Simulation summary

Formula  Space group  Case  experimental value  Theory  Remark  Result
Al₆NbNi₄W  C2/m, #12  -  -  PET-OMat-S (machine-learned potential)  -  average volume per atom 13.6 Å³/atom
Cl₆Cs₂CuPd  I4/mmm, #139  -  -  SevenNet-l3i5 (machine-learned potential)  doubtful: the cell is unstable against strain in DFT  GH 7.26 GPa; E_Hill 18.80 GPa; elastic stiffness c11 27.01 GPa; elastic stiffness c12 9.93 GPa; elastic stiffness c13 10.80 GPa; elastic stiffness c33 20.59 GPa
Au2Al2Se3S  P1  -  -  SevenNet-0 (machine-learned potential)  -  GH 20.82 GPa; E_Hill 55.18 GPa; maximum zone-centre phonon frequency ω_max of the modelled cell 344.7 cm-1; energy relative to the composition-weighted average of AuAlS₂ and AuAlSe₂ in their P2/c forms 4.993 meV atom⁻¹; ν_VRH 0.325; polycrystalline P-wave velocity 3.440 km s⁻¹
VW₃  Fm-3m, #225  -  -  DFT-LDA  -  average volume per atom 14.7 Å³/atom
CaHMgSb  P4/nmm, #129  -  -  LDA+SOC  -  formation energy -0.72 eV per atom
KMg2BO3Cl2  R32  -  -  SevenNet-l3i5+D3(BJ) (machine-learned potential)  -  incompressibility 27 GPa
Hf₂MoSi₂Zr  Fmm2, #42  -  -  TM  -  formation energy -0.73 eV per atom
ordered GaP₀.₅Sb₀.₅  R3m, #160  +1.2% uniaxial strain along [0001]  -  PET-MAD-S 1.6 (machine-learned potential)  -  E(ε) − E(0) 1.267 meV atom⁻¹; uniaxial normal stress (compression negative) 1.380 GPa
AgCdNaS₂  P3m1, #156  -  -  DFT (PBEsol)  -  elastic stiffness c44 9.30 GPa; ν_VRH 0.328; polycrystalline P-wave velocity 3.461 km s⁻¹; vt (polycrystal) 1.750 km s⁻¹; ΘD (elastic) 210.9 K
Hf₂In₂O₇  C2/m, #12  -  -  HSE06 hybrid DFT  -  average volume per atom 15.1 Å³/atom
cubic BAs  F-43m  -1% biaxial strain in the (110) plane  unstrained BAs (zincblende, F-43m): thermal conductivity = 1260 W/(m K) (single crystal, 298 K, isotopically pure 10B, highest of many spots, time-domain thermoreflectance)  DFT (PBEsol)  -  frequency of the lowest Γ-point optical mode (negative values denote imaginary frequencies) 697.2 cm-1; average lattice thermal conductivity at 300 K 1234 W/m·K; directionally averaged lattice thermal conductivity at 300 K without isotope scattering 1418 W/m·K
matlockite ClFPb  -  -  -  DFT (PBEsol)  -  frequency of the lowest Γ-point optical mode (negative values denote imaginary frequencies) 44.95 cm-1; average lattice thermal conductivity at 300 K 1.104 W/m·K; lattice contribution to the thermal conductivity normal to the c axis at 300 K 1.293 W/m·K; lattice thermal conductivity κL along c at 300 K 0.725 W/m·K; directionally averaged lattice thermal conductivity at 300 K without isotope scattering 1.106 W/m·K
HfSe₂  R-3m, #166  at 4 GPa  -  HSE06+D3  -  average volume per atom 23.3 Å³/atom
CuZn₆Zr₂  P6/mmm, #191  -  -  DFT (PBEsol)  -  formation energy -0.17 eV per atom
GeHfS₂  R-3m, #166  -  -  rev-vdW-DF2  -  average volume per atom 22.2 Å³/atom
Cd₃MgSTe₃  Pm, #6  -  -  LAK  -  calculated band gap Eg 1.10 eV